[scalar-relativistic ωB97M-V] F + Cl system (two neutral atoms in free space), pair energy minus the sum of the isolated-atom energies, lowest state found (remark: not checked against measurements): interaction energy at a separation of 0.1 Å = 11322.4 eV, interaction energy at a separation of 0.125 Å = 7950.4 eV, interaction energy at a separation of 0.15 Å = 5870.6 eV, interaction energy at a separation of 0.2 Å = 3478.7 eV, interaction energy at a separation of 0.25 Å = 2192.6 eV, interaction energy at a separation of 0.3 Å = 1451.3 eV
[HISS] m-HfO2, scandium–hydrogen defect pair (Sc_Hf–H_i), spin state with total moment 1 μB for defect charge -1 and 0 μB for defect charge -2 (remark: one charge is never the lowest (negative U); the pair isn't bound at some charges; one vibration describes it poorly; the carrier changes its orbital on the way; the host also self-traps holes; such barriers missed their lab check, and real ones can be far lower): ΔEb for hole capture, q = -2 (classical, from potential energy curves along the configuration coordinate) = 1.25 eV, Marcus-theory energy barrier to hole capture, initial charge -2 = 0.07 eV
[r²SCAN-D4/SMD//B3LYP-D4] aqueous cleavage of the Ge-S bond of Ge(OH)3-SGeH3 (a cluster model of sulfur-passivated germanium) by acid hydrolysis with H3O⁺, explicit solvation by 3 further H2O, 1 mol dm⁻³ etchant, by an associative mechanism (remark: this method missed its lab check; the change with temperature is unreliable; probably too high, as the hydronium must stay beside the bond): log10 of the Eyring rate constant per bond (s⁻¹) at 80 °C and 1 M etchant = -2.0, log10 of the Eyring rate constant per bond (s⁻¹) at 160 °C and 1 M etchant = -1.2
[ωB97X-D3(BJ)] gaseous CHFCl2, name: dichlorofluoromethane: zero-point energy = 0.598 eV, smallest harmonic wavenumber = 283 cm-1, highest harmonic vibrational frequency = 3180 cm-1
[r²SCAN + transition-state theory with r²SCAN vibrations] Si vacancy on Rh-terminated Pnma Rh2Si(100), non-reconstructed surface, lowest-γ termination (remark: this method missed its lab check on pure metals' adatoms): log10 of the single-defect diffusivity transverse to [010] in cm² s⁻¹ at 300 °C = -19.3, log10 of the surface mass-transport diffusivity δD (cm³/s) at 100 °C across [010], stoichiometric crystal = -46.8, log10 of the surface mass-transport diffusivity δD (cm³/s) at 300 °C across [010], stoichiometric crystal = -33.4, log10 of the surface mass-transport diffusivity δD (cm³/s) at 400 °C across [010], stoichiometric crystal = -29.7
[B3LYP-D4/C-PCM with 12 explicit outer waters] aqueous [CeF3(OH)(H2O)2]⁻, trigonal prismatic, doublet: average Ce–F bond length = 2.293 Å, Ce–O(H) bond length (avg.) = 2.380 Å, average Ce–OH₂ bond length = 2.716 Å, number of solute–H···OH₂ hydrogen bonds to the outer waters = 5, number of hydrogen bonds accepted from outer-sphere water molecules = 7
[LDA] layered hexagonal (held flat) AlN with Y on 16.7% of the cation sites, stress-free, one quasi-random Al40Y8N48 cell (remark: not checked against measurements): ΔE vs. wurtzite (B4) = 192.0 meV per formula unit
[r²SCAN+rVV10] OH-terminated α-cristobalite SiO2(101) with 4.9 single Si-OH groups per nm², band of the O-H stretch of hydrogen-bonded OH bonded to Si (the lower in wavenumber of 2 such; one mode per cell) at the reacting site after the step O-SiH3* + H2O → O-SiH2(OH)* + H2 (earlier: SiH3(NiPr2) binds at O-H and loses NiPr2 as HNiPr2), computational cell 1.6 nm² in area (remark: such values missed their lab check in r2SCAN+rVV10; the product may have lower forms; rough for a hydrogen-bonded group): Morse estimate of the anharmonic vibrational wave number = 3186 cm-1
[PBEsol] polar orthorhombic (Pca21) Hf0.5Zr0.5O2 with Ba on 6.25% of the cation sites and compensating vacancies on 3.12% of the O sites, (001) film, +2% biaxial strain, one Hf15Zr15Ba2O62 SQS (remark: not checked against measurements): tr(ε^S)/3 (static, relative) = 28.5, low-frequency dielectric constant along the growth direction at constant strain = 29.9, average ion-clamped dielectric constant ε∞ = 5.23, ε11^S (static, a = long axis) = 25.5, static dielectric constant along b at fixed strain = 30.0, κ along the polar axis c (static, fixed strain) = 29.9
[r²SCAN-D4//ωB97X-D3(BJ)] C2F6(g) + e⁻ → CF3⁻(g) + CF3(g), parent molecule: hexafluoroethane (remark: not checked against measurements): thermochemical reaction threshold ΔE(0 K) = 2.28 eV
[B3LYP-D4/C-PCM] the second transition state in the aqueous cleavage of the Si-O bond of Si(OSiH3)2F-OSiH3 (a cluster model of SiO2) by NH2O⁻, 3 further explicit waters, etchant at 1 mol/L, associative path; at this point: Si-O forms: Si–O distance to the leaving group = 1.725 Å, absolute value of the imaginary frequency = 64 cm-1, length of the forming Si–O bond = 2.768 Å, angle between the incoming and leaving groups at the reaction center = 79 degrees
[HSE06 on r²SCAN geometries] non-crystalline In-Zn oxide of metal composition In:Zn = 2:1, O atom (bonded to 2 In and 2 Zn at 2.01 to 2.32 Å), defect-free, melt-quenched sample 1 (remark: such values missed their lab check; a learned potential made the glass): C_Q(¹⁷O) = 2.73 MHz
[ωB97M-V//ωB97X-D3(BJ)] gaseous GeCl3(OAc), name: (acetato)trichlorogermane: weight of O-centered 2p orbitals in the vertical-ionization hole orbital = 81 %, weight of C-centered 2p orbitals in the vertical-ionization hole orbital = 8 %, weight of Cl-centered 3p orbitals in the vertical-ionization hole orbital = 7 %, rms radius of the orbital vacated by ionization without geometry relaxation = 1.6 Å
[HSE06 on r²SCAN+rVV10 geometries] polar orthorhombic (Pca21) HfO2 with Cd on 6.25% of the cation sites and compensating vacancies on 3.12% of the O sites, stress-free, single Hf30Cd2O62 special quasirandom structure, lowest-barrier path found without constraints for polarization reversal in 32 formula units (remark: not checked against measurements): ferroelectric switching barrier = 37.4 meV per formula unit
[PBEsol + non-self-consistent spin-orbit coupling on rescaled r²SCAN geometries] orthorhombic RhSi (Pnma, #62), unsupported (001) film with a thickness of 0.32 nm, made, slab of 4 atomic planes cleaved to leave Si 0.93 Å above the underlying Rh plane on each face, conduction along [100] at 300 K (remark: not checked against measurements; the relaxation wasn't fully converged; functionals differ widely on its moments): Sharvin conductance per unit width with EF shifted by -0.2 eV = 2.04 G₀/nm, Sharvin conductance per unit width with EF shifted by -0.1 eV = 3.59 G₀/nm, Sharvin conductance per unit width with EF shifted by +0.1 eV = 4.49 G₀/nm, Sharvin conductance per unit width with EF shifted by +0.2 eV = 3.74 G₀/nm
[r²SCAN+rVV10] freestanding Hf0.5Zr0.5O2 membrane with (110) faces and 8 cation layers, derived from the polar oIII polymorph (Pca2_1), polar c axis, layer-by-layer Hf/Zr ordering, 2 adsorbed H2O per face per 37 Å² surface unit cell (remark: not checked against measurements; sensitive to the arrangement of H): cation layer 1–2 spacing change vs. bulk (layer 1 on the higher-E_vac side) = 1.5 %, cation layer 2–3 spacing change vs. bulk (layer 1 on the higher-E_vac side) = -1.0 %, cation layer 3–4 spacing change vs. bulk (layer 1 on the higher-E_vac side) = 1.4 %, cation layer 4–5 spacing change vs. bulk (layer 1 on the higher-E_vac side) = -0.6 %, cation layer 5–6 spacing change vs. bulk (layer 1 on the higher-E_vac side) = 1.3 %, cation layer 6–7 spacing change vs. bulk (layer 1 on the higher-E_vac side) = -0.8 %
[PBE0-D3(BJ)] the gas-phase reaction Rh(C5Me5)(chd) + NH3 → Rh(NH2)(chd) + C5Me5H, chd: 1,3-cyclohexadiene (remark: not checked against measurements): enthalpy of reaction at 298 K = 205.4 kJ mol⁻¹, reaction entropy at 298 K and 1 bar = 46 J/(mol K)
[r²SCAN+rVV10] amorphous phase of Si4O5N2, one NH3 molecule, lowest-energy interstitial site of one cell, centre 2.32 Å from the nearest pristine host atom, shortest contact with the host N···Si 2.01 Å (remark: not checked against measurements; a learned potential made the glass): E_sol (vs. free gas, < 0 if bound) = -0.97 eV, zero-point energy correction to the solution energy = 0.16 eV
[r²SCAN with semicore states] amorphous In-Zn oxide (In:Zn = 5:1), O atom (bonded to 4 In at 2.15 to 2.24 Å), defect-free, quenched sample 1 (remark: such values missed their lab check; a learned potential made the glass): C_Q(¹⁷O) = 2.94 MHz
[ωB97M-V//r²SCAN+rVV10] SiCl2 adsorbed on Cl-terminated Si(100)-(2×1) with one Cl per dimer atom, coverage 0.85 per nm², reacted: SiCl3 (with Cl from the surface, on Si) (remark: not checked against measurements; other products may be lower): reactive adsorption energy relative to the gas-phase molecule (negative = exothermic) = -1.51 eV
[r²SCAN-D4/SMD//B3LYP-D4] aqueous-phase silicon–oxygen bond scission by H3PO4 in silicon oxynitride modeled as the Si(OSiH3)2(NH2)-OSiH3 cluster, explicit solvation by 3 further H2O, 1 mol dm⁻³ etchant, by an associative mechanism (remark: this method missed its lab check): Gibbs free energy change for forming the third intermediate (adduct) from the isolated reactants at 25 °C = 14.2 kJ mol⁻¹, free energy ΔG of the fourth reaction intermediate referenced to infinitely separated reactants (adduct, 25 °C) = 14.9 kJ mol⁻¹, Gibbs free energy of the fourth transition state (Si-O bond cleavage) relative to the separated reactants at 25 °C = 26.4 kJ mol⁻¹, relative Gibbs energy of the post-reaction complex (25 °C, separated reactants as zero) = -7.4 kJ mol⁻¹
[r²SCAN ΔSCF on r²SCAN+rVV10 geometries] bare Cu(111), surface Cu atom (bonded to H and 9 Cu; level with the adsorbate-free surface's top heavy atom; one of 3 alike) beside reacted Ge2H6 (split into Ge2H5 (on Cu) and H (on Cu)), coverage 1.14 per nm² (remark: its lab check passed, but had no case like this; other products may be lower): binding energy Eb of the copper 2p3/2 level with respect to the Fermi energy after calibration to one experimental line = 932.74 eV, ΔEB(Cu 2p3/2) relative to the substrate line = -0.06 eV, initial-state term of ΔEB(Cu 2p3/2) relative to the substrate line = -0.12 eV, final-state component of the Cu 2p3/2 CLS (referenced to the substrate line) = 0.06 eV
[PBEsol] hexagonal La2O3 (P-3m1), interstitial P, in the lowest form on its migration path (remark: not checked against measurements): relaxation volume at charge -1, Fermi level at the top of the valence band = 28.0 Å3, charge-state -1 relaxation volume, Fermi level pinned to the conduction band edge = 27.6 Å3
[r2SCAN] Ga2O3 (amorphous), O atom (bonded to 3 Ga; 3.62 Å from the defect) at interstitial H (charge -1; as a hydroxyl; nearest metals Ga at 2.4 Å, Ga at 2.5 Å, Ga at 2.5 Å, Ga at 2.6 Å and Ga at 2.9 Å) (remark: such values missed their lab check; a learned potential made the glass; metals trap two of the electrons, and in HSE06 such forms are almost never as stable as charge +1): C_Q(¹⁷O) = 5.97 MHz, asymmetry parameter η of the electric field gradient tensor = 0.22
[B2GP-PLYP-D3(BJ)//ωB97X-D3(BJ)] gas-phase dissociative electron attachment e⁻ + HfCpMe3 → HfCpMe2⁻ + CH3 (remark: not checked against measurements): thermochemical reaction threshold ΔE(0 K) = 2.98 eV
[DD-r²SCAN] HfSiO4 (I41/amd), B on Si's site, in its lowest form at each charge (remark: the supercell may bias an open shell's anisotropy; not checked against measurements): rate of change of formation energy with (001) in-plane biaxial tensile strain at charge 0 = 47 meV/%, minimum ∂E_form/∂ε over orientations, uniaxial tension along [100] with lateral relaxation, charge state 0 = -16 meV/%, maximum ∂E_form/∂ε over orientations, uniaxial tension along [100] with lateral relaxation, charge state 0 = 62 meV/%
[PBE0-D3(BJ) on r²SCAN+rVV10 geometries] H-containing amorphous SiOCN (11 at.% H, simulated as Si40O40N18C10H14), reaction Si-C + H2 → Si-H + H-C of one molecule with one Si-C bond, at one 1.83 Å bond picked as typical, with the attacked Si bonded to 1 O, 1 N and 2 C, and the leaving C to 4 Si at angles of 105°, 107° and 117° to the bond (remark: the glass is a bond-switching model): calculated HOMO–LUMO gap at Γ of the initial molecule-free cell = 6.67 eV, calculated Γ-point band gap of the supercell in the pre-reaction complex = 6.73 eV, calculated gamma-point energy gap of the simulation cell at the TS geometry = 6.08 eV, calculated cell bandgap at the Γ point after the reaction = 6.75 eV
[LAK on r²SCAN geometries] amorphous In-Zn oxide (In:Zn = 1:2), Zn atom (neighbours O at 2.00, 2.02, 2.03 and 2.07 Å; H at 1.69 Å; nearest metal In at 3.03 Å; 1.69 Å from the defect) at interstitial H (charge 0; as H on metal; nearest metals Zn at 1.7 Å, Zn at 1.8 Å, Zn at 2.9 Å, In at 3.1 Å and Zn at 3.2 Å) (remark: a learned potential made the glass; the isotropic part lacks core polarization; this form is never the stable one in HSE06): isotropic ⁶⁷Zn hyperfine coupling constant = -42.7 MHz, ⁶⁷Zn hyperfine principal value (smallest in magnitude) = -29.6 MHz, ⁶⁷Zn HFC tensor principal value of intermediate magnitude = -35.3 MHz, ⁶⁷Zn hyperfine tensor eigenvalue of greatest magnitude = -63.1 MHz
[ωB97M-V//ωB97X-D3(BJ)] MoO2F2⁻(g) → MoOF2⁻(g) + O(g) (remark: not checked against measurements; unsure, as CCSD(T) disagrees): reaction energy for dissociation at 0 K = 6.53 eV
[CCSD(T)//ωB97X-D3(BJ)] reaction SnOBr2(g) + e⁻ → SnOBr(g) + Br⁻(g) (remark: not checked against measurements): thermochemical reaction threshold ΔE(0 K) = -0.80 eV
[PBE0-D3(BJ)/SMD//B3LYP-D4] aq. HO2⁻ oxidation of SiH2(OH)-SiH2SiH3 (Si-Si bond, Si cluster model), 3 additional explicit water molecules, 1 M etchant, stepwise oxidation (remark: this method missed its lab check; the change with temperature is unreliable): log10 of the Eyring rate constant per bond (s⁻¹) at 80 °C and 1 M etchant = 8.1
[r²SCAN ΔSCF on r²SCAN+rVV10 geometries] clean, distorted cubic TaN(100) surface, C atom (bonded to 3 H and Si, and to Ta of the surface; one of 2 alike) of intact adsorbed SiMe3(NHSiMe3), surface coverage 0.65 nm⁻² (remark: its lab check passed, but had no case like this; the thin slab distorts; the surface is metastable, as it has a lower form; the slab is probably too thin, so it may be 0.4 eV off; at best metastable, as a reacted form is lower; the hole is probably overscreened in this small cell): binding energy Eb of the carbon 1s level with respect to the Fermi energy after calibration to one experimental line = 285.45 eV